Simulation summary

| compound | system | theory | remark | reaction energy with each species adsorbed separately [eV] |
|---|---|---|---|---|
| reaction RuO(tmm)* → RuO* + tmm* on Ru(10-11) | tmm: trimethylenemethane | optB88-vdW//rev-vdW-DF2 | this method puts whole depositions too far uphill | 0.09 |